Calculated properties

r2SCAN+rVV10 predicts that ordered CsCd0.5Zn0.5Sb [Ibam] has a closest Zn–Sb contact distance of 2.80 Å, a closest Cd–Sb contact distance of 2.96 Å and a closest Cs–Sb contact distance of 3.68 Å.